Simulation summary

Crystal	Space group	Theory	Density [g/cm³]	Energy above competing phases [meV/atom]	Cohesive energy [eV/atom]	observed
magnesium phosphide	P-3m1	r2SCAN+rVV10	2.33	28	3.30	Mg3P2 (cubic, anti-Mn2O3 type, Ia-3): density 2.06 g/cm³